{"compound": "hydroxylated m-HfO2(-111) (2.3 terminal OH/nm², 2.3 bridging OH/nm²)", "system": "reaction O-[C3H9Si]* + MoO2Cl2 → O-MoOCl2(O[C3H9Si])* at a full inhibitor layer of (dimethylamino)trimethylsilane (bound by SiMe3(NMe2) + H* → SiC3H9* + C2H7N; 3.1 per nm²), less one molecule per cell,, 1.31 nm² supercell", "method": "ωB97M-V//r2SCAN+rVV10", "remark": "not checked against measurements; a higher saddle may lie on the way; the reference layer relaxed to a lower form", "ETS relative to the separated reactants [eV]": -1.07, "transition-state energy relative to the adsorbed state [eV]": 1.02}
{"compound": "clean (110) facet of W", "system": "reaction [C2H6N]* + MoO2Br2 → Br* + [C2H6N]MoO2Br* at a full inhibitor layer of bis(dimethylamino)dimethylsilane (bound by SiMe2(NMe2)2 → SiC4H12N* + C2H6N*; 1.3 per nm²), 1.48 nm² supercell", "method": "r2SCAN+rVV10", "remark": "not checked against measurements", "ETS relative to the separated reactants [eV]": -3.67, "reaction energy before product desorption, relative to the separated reactants [eV]": -4.44, "net reaction energy with reactants and products at infinite separation [eV]": -0.61}